Calculated properties

DFT-HSE06 gives the (001) surface of ZrIr2 [I41/amd] (6.2 Å film) a vacuum work function of 4.69 eV. optPBE-vdW predicts that the (100) facet of Cu5NiPt4 [C2/m, monoclinic] (13.0 Å film) has a vacuum work function of 5.15 eV. DFT-PBEsol gives a (110) film of Zn2Ba3Ge4 (about 8 Å thick (on the ordered crystal's own axes), with Cd for the outermost Zn) a vacuum work function of 3.00 eV. r²SCAN+D3(BJ) gives a sheet of InYSe3 [R3m, rhombohedral] (2 layers) (remark: doubtful) a vacuum work function of 3.86 eV. HSE12s predicts that the (010) facet of AuPd5 [C2/m, monoclinic] (12.4 Å film) has a vacuum work function of 4.69 eV. optB88-vdW gives the (100) facet of Pt2Ca2Ge [Fdd2, orthorhombic] (4.9 Å film) a vacuum work function of 3.64 eV. DFT-HSE06 gives the (110) surface of Nb2IrPd [P4/mmm] (7.9 Å film) a vacuum work function of 4.03 eV. DFT-r2SCAN gives the (001) facet of Ag5Pd2 [C2/c, monoclinic] (3.7 Å film) a vacuum work function of 4.18 eV. DFT-PBEsol gives the (010) facet of SnAg5Au6 [C2/m, monoclinic] (8.7 Å film) a vacuum work function of 4.57 eV. DFT-PBEsol predicts that the (010) facet of MoZr3C2N2 [Cm, monoclinic] (6.4 Å film) has a vacuum work function of 3.27 eV. r²SCAN+D3(BJ) predicts that the (100) facet of In4SbSe3 [I4/mmm, tetragonal] (11.8 Å film) has a vacuum work function of 4.24 eV. DFT-PBEsol predicts that the (100) facet of thallium nickelate [Pnma, orthorhombic] (5.3 Å film) has a vacuum work function of 5.65 eV. vdW-DF3-opt1 predicts that a (001) film of Ta10Nb (about 7 Å thick ({510} on the underlying cubic axes), with W for the outermost Ta) has a vacuum work function of 4.17 eV. DFT-PBEsol predicts that the (110) facet of CoMnVSi [F-43m, cubic] (7.9 Å film) has a vacuum work function of 4.70 eV. DFT-r2SCAN predicts that the (001) facet of V3Ti2C4 [C2/m, monoclinic] (19.0 Å film) has a vacuum work function of 3.08 eV. DFT-PBEsol gives the (10-10) facet of Co4WTa [P6_3mc, hexagonal] (12.1 Å film) a vacuum work function of 4.48 eV. DFT-HSE06 predicts that the (101) facet of FePdOTe [P4/nmm, tetragonal] (3.5 Å film) (remark: doubtful: the cells may differ in a second way, such as a distortion that only some of them made, so their differences needn't come from the stated change) has a vacuum work function of 5.22 eV. HISS gives the (101) surface of Ti5AlPb2 [I4/mcm] (6.9 Å film) a vacuum work function of 3.74 eV. r²SCAN+SOC predicts that the (110) facet of PdLiH [P4/mmm, tetragonal] (21.4 Å film) has a vacuum work function of 3.32 eV. r²SCAN+SOC gives the (100) surface of CaLa2Pt2 [P4/mbm] (11.9 Å film) a vacuum work function of 2.76 eV. DFT (LDA) gives the (110) facet of InAuMgCa [C2/m, monoclinic] (4.1 Å film) a vacuum work function of 3.22 eV. SOGGA predicts that the (11-20) surface of MgSc2Au4In [R-3m] (9.4 Å film) has a vacuum work function of 3.99 eV. PBEsol+D3 predicts that substitutional Pb on the Sb site (Pb_Sb) (site 2 of 3) in a sheet of BiSb3SeTe5 (1 in 6) (remark: doubtful) has a vacuum work function of 5.12 eV. In experiments on Cu3Ge (Pmmn), the work function is 4.47 eV (epitaxial film on sapphire, average value, Kelvin probe force microscopy). DFT-r2SCAN gives the (100) facet of epsilon1-copper germanide [Pmmn, orthorhombic] (6.2 Å film) a vacuum work function of 4.78 eV.